CaMgAgGa (F-43m, No. 216) / DFT (r2SCAN) / lattice constant a: 6.972 Å / density: 4.743 g/cm³ / mean distance to the nearest neighbour: 3.019 Å / shortest distance between two atoms: 3.019 Å
GdNiO3 (R-3c), Ti substituting for Gd, 1 in 8 / DFT (PBEsol) / lattice constant a: 5.329 Å / lattice constant c: 12.64 Å / mean distance from the doped site to its 3 nearest neighbours: 1.960 Å / change in volume per atom: -0.063 %